DFT results

| compound | space group | case | functional | remark | result |
|---|---|---|---|---|---|
| Ca₆HfO₈ | Fm3̄m | - | r²SCAN | - | static dielectric constant 12.4 |
| LuSbS₄ | C2/c | - | HSE | - | formation energy -0.88 eV per atom |
| Ru2Ni | P-3m1 | +2.4% biaxial strain in the (0001) plane, other dimensions held | r²SCAN | - | mean distance to the nearest neighbour 2.614 Å; shortest distance from Ru to its first shell of neighbours 2.606 Å; longest distance from Ru to its first shell of neighbours 2.706 Å |
| ZrTi₂HfO₈ | Cmmm | - | PET-OMAD-S (machine-learned potential) | - | volume 11.4 Å³ per atom |
| Pt2AgAu | P2/m | - | r²SCAN | - | volume 16.1 Å³ per atom |
| LiMgGaO₃ | Imm2 | - | ωB97X | - | calculated band gap 10.53 eV |
| Zr₄TiGa | P4/mmm | - | HSE | - | bulk modulus 103 GPa |
| Sr4ZnAu | P4/mmm | - | GGA-PBEsol | - | volume 36.7 Å³ per atom |
| MgLaCu₂P₂ | P3̄m1 | - | N12 | doubtful: it relaxed to a cell whose proportions differ from the given one's by over 8% | bulk modulus 104 GPa |
| IrNi | R3̄m | - | RPA@r2SCAN | - | formation energy 0.03 eV per atom |
| InAl₅P₆ | C222 | - | HSE | - | calculated smallest direct gap 2.345 eV |
| Ca₃Tl₃SeS₂Cl₃ | Cm | -1% uniaxial strain along [100] | r2SCAN+rVV10 | - | lowest optical phonon at the zone centre (negative if imaginary) 41.78 cm⁻¹ |